DFT results

Zr₄Ni₇Ge₆ (Im3̄m, No. 229), neutral zirconium-on-nickel antisite (4-fold site), pure-element reservoirs, 34-atom supercell by r²SCAN+rVV10 => ΔEf 2.16 eV
WMo₂S₅Te (P3m1, No. 156), neutral molybdenum-on-tungsten antisite, pure-element reservoirs, 63-atom supercell by DFT-LDA (remark: doubtful: it includes the strain energy of another functional's geometry) => ΔEf -0.21 eV